DFT results

Crystal  Space group  Case  Theory  Result
Al3BP2As2  Pmm2  -  DSH  calculated largest Eg near the Fermi energy 1.666 eV; calculated occupied-unoccupied gap 1.666 eV
La-Sc-Pd compound LaScPd6  P4/mmm  In_{Pd} (next to 8 Pd and 4 Sc), 1 in 24  SevenNet-0 (machine-learned potential)  substitution energy E_sub 0.0 eV